1. tetragonal ZrVAg [No. 129]: DFT (PBEsol) formation enthalpy 0.0 eV/atom
2. tetragonal In4PAsN2 [No. 111]: PET-OMAD-S (machine-learned potential) C44 36.42 GPa, Hill-averaged Poisson ratio 0.311, estimated Vickers hardness (empirical correlation) 5.486 GPa, speed of sound (longitudinal, polycrystalline) 4.709 km/s, polycrystalline transverse sound velocity 2.466 km/s, Debye temperature from elastic constants 299.5 K
3. ZrTi3Ag4 [P4mm]: HISS density of states within about 0.2 eV of the Fermi energy 0.445 states/eV per atom
4. orthorhombic ZnSiO3 [No. 38], on the lattice of ZnGeO3: DD-r2SCANH calculated smallest direct gap 6.753 eV
5. NbRu2 [P-6m2]: vdW-DF3-opt2 density of states within about 0.2 eV of the Fermi energy 1.065 states/eV per atom
6. rhombohedral PbZrO3 [No. 167]: DFT (r2SCAN) (remark: doubtful: two programs disagree under PBEsol) calculated smallest direct gap 3.197 eV
7. InZn5 [P4/mmm]: hybrid DFT (HSE06) calculated band gap 0.0 eV
8. monoclinic Ag3AsS2Te2 [No. 5], on the lattice of Ag3SbS2Te2: hybrid DFT (HSE06) calculated band gap 0.7 eV
9. rhombohedral Al2O3 [No. 160], -1.2% biaxial strain in the (10-10) plane: M06-SX calculated band gap 6.7 eV [expt.: unstrained Al2O3 (α, corundum, R-3c): band gap = 8.75 eV]
10. tetragonal RbCl2 [No. 139], on the lattice of CsCl2: DFT (r2SCAN) frequency of the lowest Γ-point optical mode (negative values denote imaginary frequencies) 24.15 cm⁻¹, average ε∞ 2.642, polarization-averaged long-wavelength refractive index 1.625, optical birefringence (extraordinary minus ordinary) 0.579
11. monoclinic HSbS2 [No. 12], +2.4% biaxial strain in the (010) plane: rVV10 (remark: without LO-TO splitting) highest Γ-point phonon frequency 2498 cm⁻¹
12. trigonal B2NP [No. 156], +2% biaxial strain in the (10-10) plane: PET-OMAD-S (machine-learned potential) strain energy Es 11.75 meV/atom, average in-plane stress (tensile positive) 10.36 GPa
13. hexagonal YNiBi [No. 194]: DFT (PBEsol) K0 87 GPa
14. hexagonal TiSSe [No. 186]: r2SCAN+D3(BJ) (remark: without LO-TO splitting) highest Γ-point phonon frequency 372 cm⁻¹
15. wurtzite MgTe [P63mc]: DFT (PBEsol) frequency of the lowest Γ-point optical mode (negative values denote imaginary frequencies) 36.47 cm⁻¹, average ε∞ 5.596, polarization-averaged long-wavelength refractive index 2.366, optical birefringence (extraordinary minus ordinary) 0.026
16. rhombohedral Y2ZrN2 [No. 166]: optB88-vdW formation enthalpy -1.6 eV/atom